rhombohedral Ge1 Mg1 O3 [R-3, rhombohedral], temperature: 300, mass of: Mg, mass: 65.4
functional: Boltzmann equation in PET-MAD, on a structure that the potential relaxed and DFT didn't, with Mg's mass set to 65.4
direction-averaged lattice thermal conductivity κ_lat at 300 K from the phonon BTE with a machine learning potential and one element's atomic mass altered: 15.06 W/mK
lattice thermal conductivity along the most conductive direction at 300 K from the Boltzmann transport equation (machine-learned potential, atomic mass of one element changed): 15.75 W/mK
smallest principal value of the MLIP-based BTE lattice thermal conductivity tensor at 300 K with the mass of one element artificially altered: 13.68 W/mK
lattice thermal conductivity anisotropy ratio κ_max/κ_min at 300 K (BTE, machine-learned potential, one element's mass changed): 1.15
mean lattice thermal conductivity κ_l at 300 K from Boltzmann transport using an ML potential, with all elements monoisotopic and one assigned a different mass: 15.56 W/mK
MLIP-BTE average phonon linewidth normalized by frequency at 300 K with mass substitution on one element: 1.33 %

monoclinic Co3 Fe1 Li4 O16 P4 [Pm, monoclinic], temperature: 300, mass of: Li, mass: 1.0
functional: Boltzmann equation in PET-OMat, on a structure that the potential relaxed and DFT didn't, with Li's mass set to 1
remark: without scattering by spins
direction-averaged lattice thermal conductivity κ_lat at 300 K from the phonon BTE with a machine learning potential and one element's atomic mass altered: 3.20 W/mK
lattice thermal conductivity along the most conductive direction at 300 K from the Boltzmann transport equation (machine-learned potential, atomic mass of one element changed): 3.83 W/mK
smallest principal value of the MLIP-based BTE lattice thermal conductivity tensor at 300 K with the mass of one element artificially altered: 2.42 W/mK
lattice thermal conductivity anisotropy ratio κ_max/κ_min at 300 K (BTE, machine-learned potential, one element's mass changed): 1.58
mean lattice thermal conductivity κ_l at 300 K from Boltzmann transport using an ML potential, with all elements monoisotopic and one assigned a different mass: 3.21 W/mK
a-axis lattice thermal conductivity at 300 K (BTE, machine-learned potential, atomic mass of one element modified): 3.36 W/mK

Mg2GeO4 [Fd-3m], temperature: 300, mass of: Mg, mass: 58.7
functional: Boltzmann equation in PET-OMat, on a structure that the potential relaxed and DFT didn't, with Mg's mass set to 58.7
direction-averaged lattice thermal conductivity κ_lat at 300 K from the phonon BTE with a machine learning potential and one element's atomic mass altered: 24.31 W/mK
lattice thermal conductivity along the most conductive direction at 300 K from the Boltzmann transport equation (machine-learned potential, atomic mass of one element changed): 24.31 W/mK
smallest principal value of the MLIP-based BTE lattice thermal conductivity tensor at 300 K with the mass of one element artificially altered: 24.31 W/mK
lattice thermal conductivity anisotropy ratio κ_max/κ_min at 300 K (BTE, machine-learned potential, one element's mass changed): 1.00
mean lattice thermal conductivity κ_l at 300 K from Boltzmann transport using an ML potential, with all elements monoisotopic and one assigned a different mass: 25.36 W/mK
MLIP-BTE average phonon linewidth normalized by frequency at 300 K with mass substitution on one element: 1.30 %

orthorhombic Li1 Mn1 O4 V1 [Cmcm, orthorhombic], temperature: 300, grain: 50, mass of: Li, mass: 63.5
functional: Boltzmann equation in PET-OMat, on a structure that the potential relaxed and DFT didn't, with Li's mass set to 63.5
direction-averaged lattice thermal conductivity κ_lat at 300 K from the phonon BTE with a machine learning potential and one element's atomic mass altered: 2.74 W/mK
lattice thermal conductivity along the most conductive direction at 300 K from the Boltzmann transport equation (machine-learned potential, atomic mass of one element changed): 3.23 W/mK
smallest principal value of the MLIP-based BTE lattice thermal conductivity tensor at 300 K with the mass of one element artificially altered: 2.05 W/mK
lattice thermal conductivity anisotropy ratio κ_max/κ_min at 300 K (BTE, machine-learned potential, one element's mass changed): 1.58
mean lattice thermal conductivity κ_l at 300 K from Boltzmann transport using an ML potential, with all elements monoisotopic and one assigned a different mass: 2.78 W/mK
MLIP-BTE average phonon linewidth normalized by frequency at 300 K with mass substitution on one element: 5.20 %

monoclinic Ca2 O8 Sn3 [C2/m, monoclinic], temperature: 300, mass of: Sn, mass: 47.9
functional: Boltzmann equation in PET-MAD, on a structure that the potential relaxed and DFT didn't, with Sn's mass set to 47.9
direction-averaged lattice thermal conductivity κ_lat at 300 K from the phonon BTE with a machine learning potential and one element's atomic mass altered: 11.04 W/mK
lattice thermal conductivity along the most conductive direction at 300 K from the Boltzmann transport equation (machine-learned potential, atomic mass of one element changed): 12.85 W/mK
smallest principal value of the MLIP-based BTE lattice thermal conductivity tensor at 300 K with the mass of one element artificially altered: 7.43 W/mK
lattice thermal conductivity anisotropy ratio κ_max/κ_min at 300 K (BTE, machine-learned potential, one element's mass changed): 1.73
mean lattice thermal conductivity κ_l at 300 K from Boltzmann transport using an ML potential, with all elements monoisotopic and one assigned a different mass: 11.16 W/mK
MLIP-BTE average phonon linewidth normalized by frequency at 300 K with mass substitution on one element: 1.20 %

monoclinic Ga2 Ge2 Ni2 O9 [Cc, monoclinic], temperature: 300, mass of: Ga, mass: 50.9
functional: Boltzmann equation in PET-OMat, on a structure that the potential relaxed and DFT didn't, with Ga's mass set to 50.9
direction-averaged lattice thermal conductivity κ_lat at 300 K from the phonon BTE with a machine learning potential and one element's atomic mass altered: 7.46 W/mK
mean lattice thermal conductivity κ_l at 300 K from Boltzmann transport using an ML potential, with all elements monoisotopic and one assigned a different mass: 7.54 W/mK
MLIP-BTE average phonon linewidth normalized by frequency at 300 K with mass substitution on one element: 1.80 %
relative coherence contribution to the lattice thermal conductivity at 300 K (BTE, machine-learned potential, mass of one element modified): 10.86 %
Γ_4ph/Γ_total of heat-carrying modes (300 K, MLIP-based BTE, modified mass for one element): 4.2 %
Λ_50 at 300 K (phonon BTE, MLIP, mass of one element changed): 34.3 nm

tetragonal Mg1 O6 Sb2 [P42/mnm, tetragonal], temperature: 300, mass of: Sb, mass: 180.9
functional: Boltzmann equation in PET-MAD, on a structure that the potential relaxed and DFT didn't, with Sb's mass set to 180.9
direction-averaged lattice thermal conductivity κ_lat at 300 K from the phonon BTE with a machine learning potential and one element's atomic mass altered: 26.55 W/mK
lattice thermal conductivity along the most conductive direction at 300 K from the Boltzmann transport equation (machine-learned potential, atomic mass of one element changed): 28.33 W/mK
smallest principal value of the MLIP-based BTE lattice thermal conductivity tensor at 300 K with the mass of one element artificially altered: 25.66 W/mK
lattice thermal conductivity anisotropy ratio κ_max/κ_min at 300 K (BTE, machine-learned potential, one element's mass changed): 1.10
mean lattice thermal conductivity κ_l at 300 K from Boltzmann transport using an ML potential, with all elements monoisotopic and one assigned a different mass: 26.96 W/mK
MLIP-BTE average phonon linewidth normalized by frequency at 300 K with mass substitution on one element: 0.81 %

orthorhombic Ga1 O4 V1 [Cmcm, orthorhombic], temperature: 300, mass of: Ga, mass: 52.0
functional: Boltzmann equation in PET-OMat, on a structure that the potential relaxed and DFT didn't, with Ga's mass set to 52
direction-averaged lattice thermal conductivity κ_lat at 300 K from the phonon BTE with a machine learning potential and one element's atomic mass altered: 10.06 W/mK
lattice thermal conductivity along the most conductive direction at 300 K from the Boltzmann transport equation (machine-learned potential, atomic mass of one element changed): 12.27 W/mK
smallest principal value of the MLIP-based BTE lattice thermal conductivity tensor at 300 K with the mass of one element artificially altered: 8.37 W/mK
lattice thermal conductivity anisotropy ratio κ_max/κ_min at 300 K (BTE, machine-learned potential, one element's mass changed): 1.47
mean lattice thermal conductivity κ_l at 300 K from Boltzmann transport using an ML potential, with all elements monoisotopic and one assigned a different mass: 10.10 W/mK
MLIP-BTE average phonon linewidth normalized by frequency at 300 K with mass substitution on one element: 1.80 %